Task: estimate the BEEF-vdW result for a neutral vacancy on the Ba sublattice (8-fold site) in Ba5Au2Ga (space group I4/mcm, #140) (32-atom cell, from the pure elements) (remark: doubtful: it includes the strain energy of another functional's geometry).
Answer: formation energy 0.96 eV

Q: What does DFT (r2SCAN) give for a neutral vacancy on the C sublattice in Ti5CN4 (space group I4/mmm, #139) (50-atom cell, from the pure elements)?
A: The formation energy is 1.19 eV.

Q: What does DFT-PBEsol give for a neutral vacancy on the Rb sublattice in Rb2PdAgF6 (space group I4/mmm, #139) (30-atom cell, from the pure elements)?
A: The formation energy is 3.75 eV.

Task: estimate the DFT (r2SCAN) result for a neutral vacancy on the Sc sublattice (next to 1 As, 3 Bi and 2 P) in Sc4PAsBi2 (space group P2/m, #10) (32-atom cell, from the pure elements).
Answer: formation energy 3.59 eV

Task: estimate the DFT (r2SCAN) result for a neutral Sb-on-As antisite defect (site 5 of 5) in InAl5As5Sb (space group Cm, #8) (36-atom cell, from the pure elements).
Answer: formation energy 0.78 eV

Task: estimate the DFT (r2SCAN) result for a neutral vacancy on the Pb sublattice (site 2 of 4) in Pb4Cd3S5Te2 (space group P1, #1) (28-atom cell, from the pure elements) (remark: doubtful: it includes the strain energy of another functional's geometry).
Answer: formation energy 1.77 eV

Task: estimate the DFT (r2SCAN) result for a neutral vacancy on the Mo sublattice in VMo2NbO8 (space group Cmmm, #65) (24-atom cell, from the pure elements) (remark: not the ground state).
Answer: formation energy 3.47 eV

Task: estimate the MACE-MPA-0 (machine-learned potential) result for a neutral vacancy on the Y sublattice (site 3 of 3) in Y6ScAlN8 (space group R-3m, #166) (48-atom cell, from the pure elements).
Answer: formation energy 6.33 eV

Task: estimate the r2SCAN+rVV10 result for a neutral vacancy on the Tc sublattice (6-fold site) in Tc2P3 (space group C2/m, #12) (30-atom cell, P-rich) (remark: doubtful: it includes the strain energy of another functional's geometry).
Answer: formation energy 1.85 eV

Q: What does hybrid DFT (HSE06) give for a neutral Au-on-Hf antisite defect in Hf4AuS8 (space group I-4m2, #119) (26-atom cell, from the pure elements) (remark: doubtful: it includes the strain energy of another functional's geometry)?
A: The formation energy is 4.83 eV.

Task: estimate the DFT (r2SCAN) result for a neutral vacancy on the Sb sublattice (4-fold site) in K2NaInSb2 (space group Cmce, #64) (24-atom cell, from the pure elements).
Answer: formation energy 2.23 eV

Q: What does BEEF-vdW give for a neutral vacancy on the Si sublattice (site 3 of 8) in ordered Si0.5Ge0.3125Sn0.1875 (space group P1, #1) (32-atom cell, from the pure elements) (remark: doubtful: it includes the strain energy of another functional's geometry)?
A: The formation energy is 0.44 eV.

Q: What does SevenNet-0 (machine-learned potential) give for a neutral Se-on-Pt antisite defect (site 2 of 2) in TiPt3Se8 (space group P-3m1, #164) (36-atom cell, from the pure elements) (remark: doubtful: it includes the strain energy of another functional's geometry)?
A: The formation energy is 1.89 eV.

Q: What does WC give for a neutral vacancy on the Bi sublattice (next to 3 Al and 1 Ga) in ordered Ga0.5Al0.5Bi (space group R3m, #160) (28-atom cell, from the pure elements) (remark: doubtful: it includes the strain energy of another functional's geometry)?
A: The formation energy is 2.42 eV.

Q: What does DFT (r2SCAN) give for a neutral In vacancy in InGeI3 (space group Cmcm) (30-atom cell, from the pure elements)?
A: The formation energy is 1.25 eV.

Task: estimate the hybrid DFT (HSE06) result for a neutral vacancy on the F sublattice (site 2 of 3) in AgHgF6 (space group P-1, #2) (32-atom cell, from the pure elements) (remark: doubtful: it includes the strain energy of another functional's geometry).
Answer: formation energy -0.06 eV